In₈Ag₃Au [Pm3̄m, no. 221] by HSE06 => calculated band gap 0.00 eV
Ti₃VC₃N [R3m, no. 160] by HISS => calculated band gap 0.00 eV
Sr6Pt2Pd [P-31m], (10-11) surface, 14.1 Å film by HSE06 => calculated band gap 0.00 eV
BiSb3Te6, (010) film, about 8 Å thick (on the ordered crystal's own axes) by HISS => calculated band gap 1.13 eV
Sn2Pb2SeTe3 [Cm] by HSE06 => calculated band gap 0.49 eV
NiSn3 [P63/m] by TM => calculated band gap 0.00 eV
Ag₃Pd₂Mg₃ [P6̄2m, no. 189] by PBEsol => calculated band gap 0.00 eV
NiB₄ [R3̄m, no. 166] by LDA => calculated band gap 0.00 eV